Relaxed structures from a DFT study of interstitial N near the interface of amorphous HfO2 on amorphous InGaZn4O7

They can include metastable forms and reference structures, such as a clean host or a free molecule. Learned potentials proposed many of the starting structures, and made any amorphous part.

A periodic cell (Ga22Hf80In22NO314Zn88, net moment 1 μB), relaxed in HSE06:
527
Lattice="11 11 0 -11 11 0 0 0 26.5684" pbc="T T T"
O -6.582 8.634 0.107
O 4.41 8.617 0.112
O -0.046 7.12 0.549
O 2.955 6.494 0.623
O 2.972 17.509 0.638
O 0.003 18.192 0.573
In 1.491 2.536 0.838
In 1.42 13.595 0.822
O -4.192 8.984 0.882
O 6.806 8.977 0.872
O -1.267 9.51 0.88
O -1.275 20.527 0.882
Zn 0.171 10.817 1.035
Zn -3.651 7.108 1.097
Zn 0.177 21.811 1.053
Zn -3.654 18.135 1.192
O -4.826 5.551 1.306
O -4.843 16.565 1.324
Zn -8.129 8.405 1.379
Zn 2.859 8.396 1.372
Zn -5.102 12.816 1.43
Zn 5.909 12.801 1.41
O 1.312 4.497 1.457
O -9.118 9.998 1.485
O 1.871 9.989 1.472
O -5.822 10.995 1.494
O 5.161 10.988 1.482
O 1.345 15.545 1.511
In -2.994 10.532 1.55
In 7.994 10.531 1.557
Zn 4.4 6.028 1.936
Zn 4.417 17.021 1.944
O -0.121 1.61 2.01
O -0.143 12.615 2.004
Zn 3.315 11.113 2.137
Zn -0.82 7.933 2.185
Zn -7.66 11.094 2.162
Zn -0.814 18.934 2.206
O -3.184 12.448 2.275
O 7.823 12.453 2.269
O 2.602 12.907 2.449
Zn -5.43 9.189 2.455
Zn 5.54 9.203 2.454
O -8.366 12.894 2.472
O -5.598 14.245 2.611
O 5.374 14.245 2.56
O -2.115 4.13 2.691
Zn -4.097 4.371 2.702
O -2.115 15.127 2.749
Zn -4.085 15.394 2.708
Ga -1.69 2.374 2.756
O -2.565 7.25 2.778
O -6.73 7.846 2.812
O 4.255 7.846 2.813
Ga -1.703 13.371 2.772
O -2.558 18.276 2.832
Zn 1.476 5.193 3.211
Zn 1.489 16.211 3.267
O 3.453 5.474 3.622
O -3.933 9.973 3.559
O 7.055 9.974 3.553
O 3.476 16.475 3.638
Zn 0.994 1.868 3.716
O 0.113 6.51 3.67
Zn 0.987 12.872 3.706
In -7.264 14.24 3.745
In 3.726 14.229 3.724
O 0.11 17.515 3.7
O -0.722 9.17 3.928
O -0.707 20.181 3.934
O -7.004 10.584 4.005
O 3.983 10.591 3.986
In -1.969 5.709 4.125
In -1.969 16.716 4.159
O 1.73 3.554 4.435
Zn -2.784 8.667 4.404
Zn 8.217 8.692 4.439
Zn -5.21 11.233 4.396
Zn 5.778 11.235 4.389
O -1.036 1.885 4.49
Ga 3.697 7.143 4.501
O -1.032 12.877 4.499
O 1.736 14.547 4.457
Ga 3.716 18.152 4.499
O -3.93 4.889 4.62
O 2.21 8.351 4.617
O -3.938 15.91 4.637
O 2.22 19.351 4.626
Zn -0.851 10.942 4.725
Zn 10.153 10.951 4.725
Ga 0.417 7.946 4.788
Ga 0.424 18.955 4.804
O 5.005 13.092 5.032
O -9.709 11.325 5.101
O 1.287 11.323 5.094
O -5.997 13.091 5.051
Ga -8.248 10.054 5.182
Ga 2.745 10.054 5.168
Zn -4.654 14.39 5.503
Zn 6.346 14.383 5.506
O -2.735 7.199 5.667
O -5.938 7.426 5.693
O 5.049 7.426 5.691
O -2.738 18.213 5.696
Zn 1.008 4.669 5.932
O -0.99 4.955 5.86
O -0.992 15.955 5.886
Zn 1.005 15.661 5.954
Zn -1.451 3.057 6.093
Zn -4.486 6.157 6.089
O -2.089 10.449 6.125
O 8.902 10.442 6.113
Zn -1.452 14.053 6.099
Zn -4.492 17.168 6.102
O 2.274 6.036 6.414
O -4.976 10.872 6.379
O 6.018 10.873 6.373
O 2.264 17.032 6.434
O 0.051 7.935 6.579
O 0.052 18.943 6.591
Ga 1.189 1.35 6.665
Ga 1.189 12.349 6.657
O -3.244 13.438 6.744
O 7.759 13.435 6.741
Zn -5.64 9.012 6.778
Zn 5.349 9.012 6.776
Zn -6.334 12.309 6.779
Zn 4.663 12.315 6.768
O 0.432 2.978 6.934
O -7.649 9.593 6.886
O 3.343 9.592 6.876
Ga 7.681 11.527 6.948
O 0.427 13.971 6.947
O -5.648 15.537 6.913
O 5.354 15.535 6.908
Ga -3.313 11.53 6.953
In -1.553 6.568 7.322
In -1.553 17.571 7.339
Zn -0.829 9.569 7.366
O -8.152 12.173 7.436
O 2.85 12.175 7.429
Zn -0.837 20.572 7.368
Zn 3.683 5.282 7.511
Zn 3.685 16.281 7.512
Zn 1.902 7.559 7.641
O 0.144 0.268 7.729
O 0.161 11.26 7.73
Zn 1.897 18.554 7.657
O -3.373 5.539 8.001
O -3.373 16.537 8.014
O -4.66 8.355 8.376
O 6.335 8.354 8.373
In -4.423 14.672 8.436
In 6.577 14.673 8.436
Ga -8.331 10.455 8.476
Ga 2.664 10.456 8.468
O -5.749 13.029 8.51
O 5.251 13.03 8.501
Zn 0.643 3.895 8.727
O -0.322 5.584 8.734
Zn 0.644 14.895 8.736
O -0.317 16.588 8.746
O -1.608 8.394 8.756
O -3.293 11.269 8.759
O 7.705 11.265 8.753
O -1.611 19.399 8.762
O 2.603 4.136 8.942
O 3.503 6.885 8.898
O 1.489 9.057 8.85
O 2.605 15.136 8.947
O 3.506 17.886 8.902
O 1.486 20.061 8.856
Zn -7.677 13.348 9.221
Zn 3.324 13.346 9.218
Ga 0.257 0.919 9.455
Zn -6.37 8.358 9.49
Zn 4.627 8.358 9.485
Ga 0.258 11.919 9.454
In -4.264 6.468 9.625
O -6.801 10.255 9.612
O 4.196 10.255 9.604
Zn -5.255 11.541 9.624
Zn 5.743 11.541 9.616
In -4.268 17.465 9.633
O -0.302 2.587 9.818
In -3.293 9.349 9.807
In 7.7 9.348 9.809
O -8.949 11.753 9.848
O 2.053 11.754 9.845
O -0.304 13.585 9.822
O 5.366 15.896 10.05
O -5.64 15.896 10.053
In -0.058 8.941 10.289
In -0.061 19.945 10.294
O -0.87 10.868 10.392
O 10.125 10.873 10.395
Zn -2.739 12.36 10.436
Zn 8.261 12.356 10.434
O -3.628 14.127 10.409
O 7.373 14.124 10.406
In 3.315 5.499 10.477
Ga -0.728 5.928 10.466
In 3.32 16.498 10.48
Ga -0.728 16.93 10.477
O -2.572 6.122 10.885
O -4.936 7.991 10.876
O 6.059 7.992 10.875
O -2.573 17.124 10.893
O -6.92 13.085 11.05
O 4.082 13.084 11.048
O 0.515 7.13 11.074
O -4.089 10.984 11.096
O 6.906 10.987 11.092
O 0.511 18.136 11.083
Zn -5.424 14.343 11.374
Zn 5.577 14.342 11.373
O -2.067 8.867 11.491
In -7.668 10.98 11.541
In 3.334 10.979 11.537
O -2.073 19.871 11.494
Zn -2.576 4.271 11.637
Zn -2.576 15.272 11.641
O -0.578 4.559 11.712
O -0.576 15.559 11.718
Zn -0.233 2.63 11.776
Zn -0.233 13.629 11.779
O -9.4 9.807 11.944
O 1.601 9.806 11.94
O 2.299 4.603 12.094
O 3.71 6.908 12.091
O 2.302 15.603 12.097
O 3.71 17.911 12.088
Zn 2.053 7.955 12.172
Zn -1.578 10.618 12.242
Zn 9.421 10.62 12.246
Zn 2.054 18.955 12.174
O -1.917 12.6 12.295
O 9.081 12.601 12.295
Zn -8.249 13.672 12.406
Zn 2.752 13.67 12.407
Zn -2.701 7.391 12.552
Ga -5.837 7.951 12.587
Ga 5.162 7.951 12.588
O -6.287 9.74 12.595
O 4.713 9.74 12.593
Zn -2.699 18.394 12.558
Zn -4.627 10.785 12.944
Zn 6.373 10.785 12.943
O 1.022 1.837 12.975
O 1.023 12.838 12.978
Zn 0.552 5.451 13.079
Zn 0.557 16.45 13.083
O -5.854 15.013 13.175
O 5.144 15.011 13.175
O -4.457 7.03 13.43
O 6.542 7.032 13.432
O -7.28 11.942 13.46
O 3.722 11.941 13.46
O -2.821 4.102 13.561
Zn 3.484 5.114 13.631
O -2.819 15.103 13.564
Zn 3.482 16.108 13.639
Zn -9.952 10.863 13.697
Zn 1.047 10.864 13.696
O 1.387 7.124 13.782
O -4.459 12.62 13.782
O 6.541 12.618 13.784
O 1.389 18.123 13.785
O -1.451 6.66 13.887
O -0.798 9.975 13.881
Ga -2.732 13.274 13.861
Ga 8.268 13.274 13.862
O -1.451 17.663 13.893
O -0.797 20.974 13.883
Zn -4.511 5.087 13.979
Zn -4.509 16.087 13.983
Zn -0.259 8.123 14.337
O -3.833 9.593 14.287
O 7.17 9.595 14.288
Zn -0.255 19.124 14.341
O 2.954 3.201 14.41
O 2.953 14.198 14.411
O -0.075 4.266 14.639
Zn -6.927 10.264 14.612
Zn 4.072 10.265 14.613
O -0.072 15.27 14.645
O -6.486 8.204 14.728
O 4.514 8.208 14.729
Hf -6.194 13.238 14.679
Hf 4.806 13.236 14.682
O -8.817 9.727 14.902
O 2.183 9.728 14.9
Hf 1.132 2.69 14.983
Hf 1.133 13.691 14.989
O -1.699 12.531 15.184
O 9.299 12.528 15.184
Hf -1.724 5.26 15.352
O 3.1 5.761 15.444
Hf 2.572 7.718 15.425
Hf -2.26 10.329 15.377
Hf 8.743 10.33 15.38
Hf -1.719 16.265 15.36
Hf 2.575 18.716 15.427
Hf -4.493 7.846 15.531
Hf 6.508 7.849 15.531
O 3.097 16.758 15.451
O -3.735 5.895 15.617
O -10.027 11.858 15.6
O 0.972 11.858 15.598
O -3.731 16.898 15.619
O -6.23 11.692 16.017
O 4.771 11.692 16.021
O -5.897 14.772 16.037
O 5.098 14.77 16.04
O -2.528 8.347 16.109
O -2.528 19.35 16.116
O -2.81 3.763 16.234
O 0.641 7.947 16.161
O -2.805 14.768 16.238
O 0.644 18.947 16.167
O -3.466 11.465 16.547
O -0.755 9.999 16.624
O 7.538 11.461 16.556
O -0.75 21 16.626
O 1.82 3.311 16.807
O 1.823 14.31 16.814
Hf -9.693 10.276 16.869
Hf 1.303 10.28 16.869
O -5.617 6.568 17.017
O 5.386 6.572 17.014
O -5.129 9.101 17.009
O 5.872 9.104 17.01
Hf 3.379 4.623 17.116
O -1.182 6.027 17.134
Hf 3.378 15.624 17.126
O -1.179 17.034 17.144
O -8.101 8.765 17.195
O 2.895 8.766 17.196
Hf -2.27 13.071 17.22
Hf 8.729 13.072 17.224
Hf -4.411 4.709 17.373
Hf -4.409 15.713 17.372
Hf -0.908 8.038 17.463
Hf -0.908 19.044 17.468
Hf -5.155 11.067 17.664
Hf 5.848 11.07 17.67
O -0.757 3.505 18.053
O -9.063 11.698 18.079
O 1.93 11.7 18.083
O -0.753 14.511 18.055
Hf -6.527 7.922 18.188
Hf 4.473 7.926 18.183
O -0.856 1.03 18.299
O 2.974 6.216 18.309
O -0.854 12.034 18.292
O 7.239 13.85 18.329
O -3.763 13.854 18.323
O 2.977 17.218 18.32
Hf 0.9 2.3 18.513
Hf 0.896 13.304 18.524
O -6.123 15.256 18.491
O 4.877 15.251 18.497
O 0.315 9.394 18.647
O -3.326 5.796 18.74
O -3.325 16.807 18.748
O 0.32 20.395 18.656
O -2.257 8.659 18.911
O -2.256 19.667 18.919
O -6.269 9.872 18.966
O 4.729 9.876 18.964
O -3.508 11.275 19.004
O 7.49 11.272 19.019
O 2.313 3.789 19.203
Hf -1.457 5.087 19.183
O -5.917 12.475 19.2
O 5.088 12.48 19.213
O 2.313 14.796 19.215
Hf -1.457 16.083 19.195
O 0.311 6.862 19.339
O 0.32 17.871 19.366
Hf -1.639 10.597 19.56
Hf 9.36 10.602 19.571
O -5.365 7.421 19.832
O 5.631 7.418 19.825
Hf 1.85 5.667 20.069
Hf -6.823 14.214 20.078
Hf 4.177 14.22 20.09
Hf 1.858 16.676 20.084
Hf -3.341 7.683 20.29
Hf 7.66 7.671 20.281
Hf -3.795 12.967 20.303
Hf 7.198 12.971 20.318
O -2.353 3.618 20.374
Hf 1.06 8.748 20.366
O -2.351 14.617 20.364
Hf 1.056 19.752 20.381
O 0.618 1.982 20.516
O 0.612 12.997 20.527
O 2.76 7.557 20.605
O -8.611 10.295 20.571
O 2.393 10.287 20.562
Hf -6.653 10.96 20.551
Hf 4.348 10.96 20.554
O 2.76 18.569 20.614
O -0.062 4.663 20.721
O -0.066 15.667 20.746
O -2.016 12.107 20.832
O 8.978 12.109 20.849
O -2.012 6.395 20.906
O -2.003 17.398 20.91
O -0.125 10.325 21.048
O -5.108 14.392 21.085
O 5.893 14.408 21.096
O -0.127 21.328 21.06
O 3.554 4.97 21.183
O -7.679 12.654 21.165
O 3.316 12.651 21.169
O 3.568 15.989 21.185
O -2.649 9.503 21.279
O 8.373 9.492 21.31
O -4.846 11.508 21.422
O 6.154 11.501 21.427
Hf -0.995 2.724 21.568
Hf -1.016 13.721 21.597
Hf -6.313 7.39 21.665
Hf 4.674 7.384 21.654
Hf -9.422 11.704 21.836
Hf 1.565 11.692 21.821
O -6.288 9.441 21.894
O 4.713 9.434 21.886
O -0.055 7.975 22.066
O 6.71 7.974 22.136
O -0.083 18.985 22.108
O -4.289 7.977 22.152
O 1.396 5.939 22.3
O 1.401 16.955 22.318
Hf -0.779 5.884 22.439
Hf -0.768 16.867 22.442
O -5.277 5.885 22.642
O 5.718 5.879 22.638
O -3.119 13.53 22.624
Hf -4.398 10.032 22.704
Hf 6.591 10.034 22.723
O 7.842 13.524 22.653
Hf -1.112 9.855 22.845
Hf 9.877 9.876 22.848
O 1.701 3.243 22.946
O -0.163 12.152 22.941
Hf -4.458 15.048 22.934
Hf 6.552 15.078 22.947
O -0.163 1.126 22.951
O -9.375 9.721 23.011
O 1.617 9.715 23.002
O 1.769 14.295 22.999
Hf 2.929 4.662 23.127
Hf 2.992 15.715 23.15
O -0.717 3.938 23.19
O -0.693 14.948 23.229
O 3.555 7.294 23.346
O 3.55 18.268 23.35
O -2.728 5.507 23.393
O -2.756 16.492 23.355
Hf 1.525 7.703 23.465
O -2.713 10.886 23.538
O 8.285 10.898 23.547
Hf 1.519 18.713 23.481
O -6.411 14.474 23.586
O 4.645 14.487 23.619
O -2.173 8.281 23.794
O -8.619 11.995 23.77
O 2.353 11.994 23.758
O -2.24 19.312 23.926
Hf -3.935 18.03 24.022
Hf -3.884 7.077 24.09
O 5.754 11.549 24.206
O -5.262 11.601 24.229
Hf 0.535 2.463 24.488
O -0.046 6.718 24.481
O 6.024 8.85 24.486
O -4.949 8.889 24.484
Hf 0.591 13.46 24.484
O -0.041 17.731 24.521
Hf -3.227 12.515 24.627
Hf 7.751 12.516 24.642
O -0.216 9.661 24.734
O 2.458 5.69 24.838
Hf -6.921 12.902 24.848
Hf 4.078 12.88 24.832
O -0.194 20.652 24.751
Zn -1.849 4.146 24.888
O -3.922 14.505 24.876
O 7.212 14.604 24.937
Zn -1.842 15.136 24.934
O 2.475 16.688 24.877
Hf -9.129 10.45 24.995
Hf 1.845 10.436 24.987
O -1.459 2.094 25.098
O -1.457 13.154 25.106
O -5.395 6.123 25.247
O 5.606 6.117 25.243
O 2.151 8.415 25.276
O 2.173 19.43 25.278
Hf 3.92 7.176 25.44
Hf -7.072 7.181 25.45
O 2.394 2.914 25.572
Hf -1.15 8.099 25.645
O 2.487 13.839 25.619
O -0.007 4.107 25.731
O -7.318 11.039 25.747
O 3.682 11.007 25.71
Hf -1.114 19.143 25.666
O 0.19 15.012 25.801
O -2.801 6.984 25.901
O 0.831 0.887 26.039
Hf -5.418 10.201 26.04
Hf 5.573 10.179 26.028
O 0.82 11.882 26.025
N -2.765 17.676 25.989
Zn 5.932 15.404 26.243
O -3.691 11.396 26.289
O 7.301 11.373 26.289
O 5.202 13.572 26.318
Zn -5.067 15.404 26.251
O -2.237 16.506 26.296
Hf 1.094 5.654 26.384
O -5.921 13.628 26.397
Hf 1.114 16.676 26.425
